Simulation summary

## amorphous In-Ga-O with In:Ga = 1:2, O atom (bonded to 1 In and 2 Ga; 2.81 Å from the defect) at an O vacancy holding one H (charge -1; as H on metal; the missing O was bonded to 3 Ga; nearest metals Ga at 1.9 Å, Ga at 2.1 Å, Ga at 2.4 Å, Ga at 2.7 Å and Ga at 3.4 Å)
DFT (r2SCAN) results
remark: not checked against measurements; a learned potential made the glass; it may ionize in a larger cell; metals trap two of the electrons, and in HSE06 such forms are almost never as stable as charge +1; without the cell's charged background, about 0.2 eV higher per unit of positive charge; with the core hole its sign may differ
initial-state contribution to the O 1s binding energy shift from the average over O atoms in the defect-free film: 0.40 eV
initial-state O 1s core-level binding energy shift relative to the same atom in the defect-free structure: 0.03 eV

## hexagonal La2O3 [P-3m1], defect pair of La-site Sr and La-site Y, charge 0, spin 1/2, about C1 symmetry, nucleus: La with 7 O at 2.32 to 2.79 Å, 4.77 Å from the atom with the most spin
hybrid DFT (HSE06) results
remark: a lower, rearranged state exists
spin density integrated over the atom's Voronoi cell: 0.002 electrons
PAW-sphere p spin population of the atom: 0.002 electrons

## amorphous In-Zn-O with In:Zn = 1:2, O atom (bonded to 4 Zn; 2.85 Å from the defect) at an O vacancy holding one H (charge +1; as H on metal; the missing O was bonded to 3 In and 2 Zn; nearest metals Zn at 1.9 Å, In at 2.1 Å, In at 2.5 Å, In at 2.7 Å and Zn at 2.7 Å)
HSE06 on r2SCAN geometries results
remark: such values missed their lab check; a learned potential made the glass
¹⁷O QCC (C_Q): 1.70 MHz

## α-quartz SiO2(0001) with 9.7 F per nm², after adsorbing 2.8 HF per nm², reaction HF(g) → HF(surface, split or whole), 1.44 nm² cell
HSE06//r2SCAN+rVV10 results
remark: not checked against measurements; a rebuilt layer, which a real surface needn't reach
integral reaction energy at this coverage, averaged from zero coverage: -0.43 eV
coverage-averaged reaction energy, 1.4 nm⁻² → this coverage: -0.48 eV

## As2Se3 in the amorphous state, one NH3 molecule
transition-state theory on rev-vdW-DF2 on r2SCAN+rVV10 geometries results
remark: not checked against measurements; a learned potential made the glass; uncertain by an order of magnitude or more; a real film may be far more permeable; in some cells one of the path's saddles is unconfirmed, so the barrier may be too low, or a lower path may be missing
log10 of the permeability coefficient in mol/(m·s·Pa) at infinite dilution and 200 °C, median over 5 simulation cells: -18.4
log10 of the permeability coefficient in mol/(m·s·Pa) at infinite dilution and 400 °C, median over 5 simulation cells: -17.3

## amorphous In-Ga-O with In:Ga = 1:5, O atom (bonded to 2 In and 1 Ga; 3.63 Å from the defect) at an O vacancy (charge 0; the missing O was bonded to 1 In and 2 Ga; nearest metals Ga at 1.3 Å, Ga at 1.4 Å, In at 2.6 Å, Ga at 3.3 Å and In at 3.7 Å)
DFT (r2SCAN) results
remark: not checked against measurements; a learned potential made the glass; with the core hole its sign may differ
initial-state contribution to the O 1s binding energy shift from the average over O atoms in the defect-free film: -0.43 eV
initial-state O 1s core-level binding energy shift relative to the same atom in the defect-free structure: 0.04 eV

## zinc-blende Si0.5Ge0.5 [F-43m], Mn interstitial, chemically ordered alloy, most stable configuration on the diffusion path
DFT (r2SCAN) results
remark: not checked against measurements
relaxation volume ΔV_rel of the 0 charge state: 5.0 Å^3

## clean AlN(10-10) slab, F atom (bonded to B, and to Al of the surface; one of 2 alike) of intact adsorbed BF3, coverage 1.08 × 10¹⁴ cm⁻²
r2SCAN ΔSCF on r2SCAN+rVV10 geometries results
remark: not checked against measurements; at best metastable, as a reacted form is lower; a bond of the surface opens
chemical shift ΔEb of the fluorine 1s binding energy relative to fluorine bonded to boron in BF3 vapour: -2.79 eV
initial-state term of ΔEB(F 1s) relative to F attached to B in BF3 gas: -0.43 eV
core-hole screening part of the F 1s CLS relative to F bonded to B in an isolated BF3 molecule: -2.36 eV